Calculated properties

HSE06 gives KLaReTcO6 in No. 11 an enthalpy of formation of -2.12 eV/atom.

r2SCAN+rVV10 gives AgCu2PO4 in No. 63 an enthalpy of formation of -1.32 eV/atom.

r²SCAN predicts that NiPd3S in No. 167 has an enthalpy of formation of -0.18 eV/atom.

r²SCAN gives DyZr3N2 in Imm2 an enthalpy of formation of -1.30 eV/atom.

r2SCAN+rVV10 gives ScAlP in No. 139 an enthalpy of formation of -0.81 eV/atom.

r2SCAN+rVV10 predicts that Cs10MnGa9O20(OH)4 in No. 1 has an enthalpy of formation of -1.87 eV/atom.

r2SCAN+rVV10 gives TiTa4Se5S3 in No. 186 an enthalpy of formation of -1.18 eV/atom.

r²SCAN predicts that TaIrSi in No. 62 has an enthalpy of formation of -0.88 eV/atom.

r²SCAN gives LaAu3C3 in No. 164 an enthalpy of formation of -0.37 eV/atom.

r2SCAN+U predicts that LaNi2O3(NO2) in I-42m has an enthalpy of formation of -1.53 eV/atom.

r²SCAN gives MgBe2P2 in P-3m1 an enthalpy of formation of -0.58 eV/atom.

r²SCAN gives Re3C in P63/mmc an enthalpy of formation of -0.03 eV/atom.